Ta2VC2Si [No. 107] by PBEsol → volume 13.0 A^3/atom
BaMgCu [P4/nmm] by PBEsol → volume 28.3 A^3/atom